First-principles data

Crystal  Symmetry  experiment  Method  Result
rutile MgF2  P42/mnm  density 3.1 g/cm³ (sellaite), cohesive energy 4.91 eV per atom (heats of formation)  r²SCAN  density 3.18 g/cm³; energy above competing phases -3803 meV/atom; cohesive energy 4.99 eV/atom
HfTiN  C2/m, #12  -  r²SCAN  density 9.46 g/cm³; energy above competing phases 103 meV/atom; cohesive energy 6.62 eV/atom; states at Fermi level 0.56 per eV per atom